Computed values

Crystal & Symmetry & Method & Result \\
\hline
Sc₄NiGa₁₂ & No. 229 & r2SCAN & C11 174 GPa; C12 53.9 GPa; C44 54.8 GPa \\
C₂₀H₂₈CoNa₂O₂₆ & No. 2 & r2SCAN+U+rVV10 & C44 11.3 GPa; C55 2.7 GPa; C66 11.6 GPa; C14 0.4 GPa; C15 -0.2 GPa; C16 0.8 GPa \\
BaBi2S4 & Cc & r2SCAN+rVV10 & C44 14.8 GPa; C55 14.2 GPa; C66 15.4 GPa; C15 0.3 GPa; C25 3.0 GPa; C35 3.7 GPa \\
CaNiPdSi2 & I-4m2 & r2SCAN & C11 183 GPa; C12 64.1 GPa; C13 88.5 GPa; C33 187 GPa; C44 64.6 GPa; C66 39.9 GPa \\
V₂MoCr₈ & No. 12 & r2SCAN & C11 278 GPa; C12 33.8 GPa; C13 35.8 GPa; C22 308 GPa; C23 33.0 GPa; C33 282 GPa \\
Cr2SbTe6 & P-31m & r2SCAN+rVV10 & C11 92.1 GPa; C12 27.3 GPa; C13 33.9 GPa; C33 64.8 GPa; C44 19.7 GPa; C15 10.6 GPa \\
Mg₂CrV₃O₈ & No. 148 & r2SCAN+U & C15 -0.6 GPa \\
Ca₅MgCu₂ & No. 71 & r2SCAN & C11 31.3 GPa; C12 18.2 GPa; C13 20.1 GPa; C22 47.9 GPa; C23 17.0 GPa; C33 40.1 GPa \\
BaRhIn & C2/m & r2SCAN & C11 48.9 GPa; C12 31.2 GPa; C13 20.3 GPa; C22 67.3 GPa; C23 27.7 GPa; C33 58.5 GPa \\
Pd₂Si (palladium silicide) & No. 129 & r2SCAN & C11 217 GPa; C12 154 GPa; C13 132 GPa; C33 343 GPa; C44 50.3 GPa; C66 100 GPa \\
Sc₆ZnAl₅ & No. 65 & r2SCAN & C11 184 GPa; C12 -9.1 GPa; C13 72.9 GPa; C22 184 GPa; C23 71.3 GPa; C33 103 GPa \\
BiGeF₅ & No. 1 & r2SCAN & C11 14.4 GPa; C12 10.2 GPa; C13 8.4 GPa; C22 34.0 GPa; C23 11.4 GPa; C33 38.6 GPa \\
Pd4AgTe & P21/m & r2SCAN & C11 176 GPa; C12 90.9 GPa; C13 96.9 GPa; C22 213 GPa; C23 88.2 GPa; C33 122 GPa \\
CaAg5 & P6/mmm & r2SCAN & C11 110 GPa; C12 54.4 GPa; C13 56.1 GPa; C33 141 GPa; C44 26.1 GPa \\
C₂H₈Cl₃CuN (dimethylammonium trichlorocuprate) & No. 2 & r2SCAN+rVV10 & C44 11.1 GPa; C55 8.1 GPa; C66 10.3 GPa; C14 -2.9 GPa; C15 0.3 GPa; C16 -1.4 GPa \\
Ag₇Hf₆F₃₁ & No. 148 & r2SCAN & C15 1.7 GPa \\